DFT results

When an O atom (bonded to 1 In, 1 Ga and 2 Zn; 3.28 Å from the defect) at interstitial H (charge -1; as H on metal; nearest metals Zn at 1.7 Å, Ga at 1.9 Å, In at 3.0 Å, In at 3.3 Å and Zn at 3.4 Å) in am-InGaZnO<sub>4</sub> is calculated with HSE06 on r2SCAN geometries (remark: such values missed their lab check; a learned potential made the glass; usually not the lowest form at this charge), the quadrupole coupling C_Q of ¹⁷O is 3.10 MHz.
We ran HSE06 on r2SCAN geometries on an O atom (of a hydroxyl; neighbours Zn at 2.08 Å (which has 5 O), In at 2.27 Å (6 O), In at 2.31 Å (4 O); H at 0.976 Å; 0.98 Å from the defect) at interstitial H (charge -1; as a hydroxyl; nearest metals Zn at 2.3 Å, In at 2.4 Å, In at 2.7 Å, In at 2.8 Å and In at 3.0 Å) in amorphous indium gallium zinc oxide with an atomic ratio of In:Ga:Zn = 3:1:2 (remark: such values missed their lab check; a learned potential made the glass; metals trap two of the electrons, and in HSE06 such forms are almost never as stable as charge +1; includes a lasting rearrangement of the glass) and found that its quadrupole coupling C_Q of ¹⁷O is -5.89 MHz and its field-gradient asymmetry η is 0.28.
When an O atom (bonded to 3 In and 1 Ga; 2.76 Å from the defect) at an O vacancy holding one H (charge +1; as H on metal; the missing O was bonded to 4 In; nearest metals In at 2.0 Å, In at 2.3 Å, In at 2.6 Å, In at 2.7 Å and Ga at 3.4 Å) in amorphous In-Ga-Zn oxide (In:Ga:Zn = 10:1:1) is calculated with LAK on r2SCAN geometries (remark: such values missed their lab check; a learned potential made the glass; the sign means little, as η is near 1), the quadrupole coupling C_Q of ¹⁷O is -2.02 MHz.
We ran HSE06 on r2SCAN geometries on an O atom (bonded to 2 In and 2 Zn; 2.74 Å from the defect) at an O vacancy (charge +2; the missing O was bonded to 2 In and 1 Zn; nearest metals In at 2.2 Å, Zn at 2.4 Å, In at 2.4 Å, In at 3.1 Å and Zn at 3.2 Å) in amorphous indium gallium zinc oxide with an atomic ratio of In:Ga:Zn = 2:1:1 (remark: such values missed their lab check; a learned potential made the glass) and found that its quadrupole coupling C_Q of ¹⁷O is -3.20 MHz.
When an O atom (bonded to 2 In and 1 Ga; 2.92 Å from the defect) at an O vacancy holding one H (charge -1; as H on metal; the missing O was bonded to 4 In; nearest metals In at 2.1 Å, In at 2.3 Å, In at 2.3 Å, In at 2.6 Å and Ga at 3.1 Å) in amorphous In-Ga oxide (In:Ga = 1:1) is calculated with LAK on r2SCAN geometries (remark: such values missed their lab check; a learned potential made the glass; it may ionize in a larger cell; metals trap two of the electrons, and in HSE06 such forms are almost never as stable as charge +1; the sign means little, as η is near 1), the quadrupole coupling C_Q of ¹⁷O is -3.07 MHz.
We ran LAK on r2SCAN geometries on an O atom (of a hydroxyl; neighbours Ga at 1.88 Å (which has 4 O), Ga at 2.00 Å (5 O); H at 0.975 Å; 0.97 Å from the defect) at interstitial H (charge -1; as a hydroxyl; nearest metals Ga at 2.4 Å, Ga at 2.6 Å, Ga at 2.6 Å, Ga at 2.8 Å and Zn at 2.8 Å) in a-Ga-Zn-O (cation ratio Ga:Zn = 5:1) (remark: such values missed their lab check; a learned potential made the glass; it may ionize in a larger cell; metals trap two of the electrons, and in HSE06 such forms are almost never as stable as charge +1; includes a lasting rearrangement of the glass) and found that its quadrupole coupling C_Q of ¹⁷O is 6.91 MHz and its field-gradient asymmetry η is 0.73.
We ran HSE06 on r2SCAN geometries on an O atom (bonded to 3 Ga; 3.17 Å from the defect) at an O vacancy holding one H (charge -1; as H on metal; the missing O was bonded to 3 Ga; nearest metals Ga at 1.6 Å, In at 1.8 Å, Ga at 2.1 Å, Ga at 3.1 Å and Ga at 3.4 Å) in amorphous In-Ga oxide (In:Ga = 1:5) (remark: such values missed their lab check; a learned potential made the glass; metals trap two of the electrons, and in HSE06 such forms are almost never as stable as charge +1) and found that its quadrupole coupling C_Q of ¹⁷O is 6.34 MHz.
When an O atom (bonded to 2 Ga and 1 Zn at 1.84 to 1.99 Å) in amorphous In-Ga-Zn oxide (In:Ga:Zn = 1:4:1) (defect-free, quenched sample 2) is calculated with r²SCAN (remark: such values missed their lab check; a learned potential made the glass), the quadrupole coupling C_Q of ¹⁷O is 5.59 MHz and the field-gradient asymmetry η is 0.59.
We ran HSE06 on r2SCAN geometries on an O atom (bonded to 2 Ga and 2 Zn at 1.92 to 2.03 Å) in amorphous indium gallium zinc oxide with an atomic ratio of In:Ga:Zn = 1:3:6 (defect-free, quenched sample 3) (remark: such values missed their lab check; a learned potential made the glass) and found that its quadrupole coupling C_Q of ¹⁷O is -2.03 MHz.
When an O atom (bonded to 2 In and 1 Zn; 3.19 Å from the defect) at an O vacancy holding one H (charge +1; as H on metal; the missing O was bonded to 3 In; nearest metals In at 2.0 Å, In at 2.1 Å, In at 2.8 Å, In at 3.3 Å and In at 3.7 Å) in a-In-Zn-O (cation ratio In:Zn = 2:1) is calculated with HSE06 on r2SCAN geometries (remark: such values missed their lab check; a learned potential made the glass), the quadrupole coupling C_Q of ¹⁷O is 5.41 MHz.
When an O atom (bonded to 1 In and 3 Zn; 3.23 Å from the defect) at an O vacancy (charge 0; the missing O was bonded to 2 In and 2 Zn; nearest metals Zn at 1.7 Å, In at 1.8 Å, In at 2.1 Å, Zn at 2.9 Å and Zn at 3.5 Å) in amorphous In-Zn oxide (In:Zn = 1:2) is calculated with r²SCAN (remark: such values missed their lab check; a learned potential made the glass; it may ionize in a larger cell), the quadrupole coupling C_Q of ¹⁷O is 1.58 MHz and the field-gradient asymmetry η is 0.53.
When an O atom (bonded to 2 In, 1 Ga and 1 Zn; 3.82 Å from the defect) at an O vacancy (charge +2; the missing O was bonded to 3 In and 1 Zn; nearest metals In at 2.3 Å, In at 2.3 Å, Zn at 2.6 Å, In at 2.6 Å and In at 3.7 Å) in amorphous indium gallium zinc oxide with an atomic ratio of In:Ga:Zn = 5:1:3 is calculated with LAK on r2SCAN geometries (remark: such values missed their lab check; a learned potential made the glass), the quadrupole coupling C_Q of ¹⁷O is 1.73 MHz.
When an O atom (bonded to 1 In and 2 Zn at 1.91 to 2.09 Å) in amorphous indium gallium zinc oxide with an atomic ratio of In:Ga:Zn = 1:1:2 (defect-free, quenched sample 3) is calculated with LAK on r2SCAN geometries (remark: such values missed their lab check; a learned potential made the glass), the quadrupole coupling C_Q of ¹⁷O is 4.11 MHz.
We ran LAK on r2SCAN geometries on an O atom (bonded to 3 In and 1 Zn at 2.00 to 2.20 Å) in amorphous In-Ga-Zn oxide (In:Ga:Zn = 3:1:1) (defect-free, quenched sample 3) (remark: such values missed their lab check; a learned potential made the glass) and found that its quadrupole coupling C_Q of ¹⁷O is 2.14 MHz.
When an O atom (bonded to 2 In and 1 Zn; to 2 In and 2 Zn without the defect; 3.51 Å from the defect) at interstitial H (charge -1; as a hydroxyl; nearest metals In at 2.6 Å, In at 2.7 Å, In at 2.7 Å, Zn at 2.8 Å and Ga at 2.9 Å) in amorphous indium gallium zinc oxide with an atomic ratio of In:Ga:Zn = 5:1:6 is calculated with LAK on r2SCAN geometries (remark: such values missed their lab check; a learned potential made the glass; metals trap two of the electrons, and in HSE06 such forms are almost never as stable as charge +1; includes a lasting rearrangement of the glass), the quadrupole coupling C_Q of ¹⁷O is 3.66 MHz.
When an O atom (bonded to 1 Ga and 2 Zn; 2.96 Å from the defect) at an O vacancy (charge +2; the missing O was bonded to 1 In and 3 Zn; nearest metals Zn at 2.4 Å, Zn at 2.4 Å, Zn at 2.4 Å, In at 2.6 Å and Zn at 3.1 Å) in amorphous indium gallium zinc oxide with an atomic ratio of In:Ga:Zn = 1:1:4 is calculated with LAK on r2SCAN geometries (remark: such values missed their lab check; a learned potential made the glass; includes a lasting rearrangement of the glass), the quadrupole coupling C_Q of ¹⁷O is 3.43 MHz.
We ran HSE06 on r2SCAN geometries on an O atom (neighbours Ga at 1.78 Å (which has 4 O), Ga at 1.82 Å (3 O); 3.84 Å from the defect) at an O vacancy holding one H (charge -1; as H on metal; the missing O was bonded to 2 Ga and 2 Zn; nearest metals Zn at 1.9 Å, Ga at 2.1 Å, Ga at 2.1 Å, Zn at 2.2 Å and Zn at 3.2 Å) in a-Ga-Zn-O (cation ratio Ga:Zn = 1:1) (remark: such values missed their lab check; a learned potential made the glass; metals trap two of the electrons, and in HSE06 such forms are almost never as stable as charge +1) and found that its quadrupole coupling C_Q of ¹⁷O is 4.81 MHz and its field-gradient asymmetry η is 0.56.
We ran LAK on r2SCAN geometries on an O atom (bonded to 1 Ga and 2 Zn; 2.89 Å from the defect) at interstitial H (charge -1; as H on metal; nearest metals In at 1.9 Å, In at 1.9 Å, Ga at 2.8 Å, Ga at 2.9 Å and In at 3.2 Å) in amorphous indium gallium zinc oxide with an atomic ratio of In:Ga:Zn = 4:2:3 (remark: such values missed their lab check; a learned potential made the glass; usually not the lowest form at this charge; the sign means little, as η is near 1) and found that its quadrupole coupling C_Q of ¹⁷O is -4.73 MHz.
We ran LAK on r2SCAN geometries on an O atom (bonded to 3 In and 1 Zn; 3.05 Å from the defect) at interstitial H (charge -1; as a hydroxyl; nearest metals Zn at 2.3 Å, Zn at 2.4 Å, Zn at 2.5 Å, In at 2.5 Å and Zn at 2.7 Å) in amorphous indium gallium zinc oxide with an atomic ratio of In:Ga:Zn = 2:1:3 (remark: such values missed their lab check; a learned potential made the glass; it may ionize in a larger cell; metals trap two of the electrons, and in HSE06 such forms are almost never as stable as charge +1; includes a lasting rearrangement of the glass) and found that its quadrupole coupling C_Q of ¹⁷O is 1.83 MHz.
When an O atom (bonded to 2 In and 1 Zn; 2.76 Å from the defect) at interstitial H (charge -1; as H on metal; nearest metals Zn at 1.7 Å, Zn at 1.7 Å, In at 2.7 Å, In at 3.2 Å and Zn at 3.4 Å) in amorphous indium gallium zinc oxide with an atomic ratio of In:Ga:Zn = 2:1:2 is calculated with HSE06 on r2SCAN geometries (remark: such values missed their lab check; a learned potential made the glass; usually not the lowest form at this charge), the quadrupole coupling C_Q of ¹⁷O is 5.97 MHz.
When an O atom (of a hydroxyl; neighbours In at 2.16 Å (which has 5 O), In at 2.43 Å (6 O), In at 2.44 Å (6 O); H at 0.978 Å; 0.98 Å from the defect) at interstitial H (charge -1; as a hydroxyl; nearest metals In at 2.7 Å, In at 2.7 Å, In at 2.8 Å, In at 3.0 Å and In at 3.1 Å) in am-In<sub>2</sub>O<sub>3</sub> is calculated with r²SCAN (remark: such values missed their lab check; a learned potential made the glass; it may ionize in a larger cell; metals trap two of the electrons, and in HSE06 such forms are almost never as stable as charge +1), the quadrupole coupling C_Q of ¹⁷O is -6.04 MHz and the field-gradient asymmetry η is 0.56.
We ran r2SCAN with semicore states on an O atom (bonded to 4 In at 2.12 to 2.35 Å) in a-In-Zn-O (cation ratio In:Zn = 5:1) (defect-free, quenched sample 2) (remark: such values missed their lab check; a learned potential made the glass) and found that its quadrupole coupling C_Q of ¹⁷O is 2.53 MHz.
We ran LAK on r2SCAN geometries on an O atom (bonded to 2 In and 1 Ga; 3.33 Å from the defect) at an O vacancy (charge +2; the missing O was bonded to 2 In and 2 Ga; nearest metals Ga at 2.2 Å, In at 2.3 Å, In at 2.5 Å, Ga at 2.8 Å and Zn at 3.3 Å) in amorphous indium gallium zinc oxide with an atomic ratio of In:Ga:Zn = 4:1:1 (remark: such values missed their lab check; a learned potential made the glass; includes a lasting rearrangement of the glass) and found that its quadrupole coupling C_Q of ¹⁷O is 3.76 MHz.